DFT results

## vanadium cadmium chloride (V<sub>2</sub>CdCl<sub>6</sub>) in C2/m, #12, 2D slab, 2 monolayers
HSE06 results
remark: not the ground state
valence band maximum below the vacuum level: 6.44 eV

## Ta4NbN5 in Cm, Hf substituting for Ta (site 3 of 4), 1 in 12
PET-OMAD-S (machine-learned potential) results
ΔE<sub>sub</sub>: -0.56 eV

## HfAuCuIn in F-43m, (110) surface, 4.6 Å film
r²SCAN results
γ<sub>surf</sub>: 1.16 J/m²

## TaNbMoCr in F-43m, Ag substituting for Mo, 1 in 8
PBEsol results
remark: doubtful
ΔE<sub>sub</sub>: 1.44 eV

## cesium sodium fluoride (CsNa<sub>2</sub>F<sub>3</sub>) in Immm, #71, (010) surface plane, 9.1 Å thick
r²SCAN results
computed direct band gap: 5.930 eV

## molybdenum dichloride dioxide (MoO<sub>2</sub>Cl<sub>2</sub>) in Cc, #9, neutral V<sub>Cl</sub> (site 2 of 2), supercell size: 30 atoms
r2SCAN+rVV10 results
remark: doubtful: the result may have an error that comes from the set-up or the analysis
largest atomic spin magnetic moment: 0.373 μ_B

## Ta2Se in P4/nmm, Lu substituting for Ta (14-fold site), 1 in 16
r2SCAN+D3(BJ) results
a: 3.373 Å
lattice parameter c: 9.970 Å
average distance from the dopant site to its 14 nearest neighbors: 3.064 Å
relative change in mean atomic volume: 1.171 %

## Sc6ZnSe5 in C2/m, (010) surface, 5.7 Å film
PBEsol results
γ<sub>surf</sub>: 1.05 J/m²

## CaPd<sub>6</sub>Cu<sub>6</sub> intermetallic in C2/m, #12, neutral Pd<sub>Cu</sub> (site 2 of 2), 26-atom supercell, referenced to the pure elements
r²SCAN results
formation energy E<sub>f</sub>: 0.22 eV

## Au<sub>4</sub>In intermetallic in C2/m, #12, neutral Au<sub>In</sub>, supercell size: 30 atoms
HSE06 results
density of states N(E) averaged over approximately E<sub>F</sub> ± 0.4 eV: 0.258 states/eV per atom

## Mn<sub>2</sub>FePtNiPd<sub>7</sub> in Cm, #8
PBEsol results
V/N: 13.9 A^3/atom

## Ti<sub>2</sub>ZnSn intermetallic in P4/mmm, #123, neutral V<sub>Sn</sub>, 32-atom supercell, referenced to the pure elements
optPBE-vdW results
remark: doubtful: it includes the strain energy of another functional's geometry
formation energy E<sub>f</sub>: 2.53 eV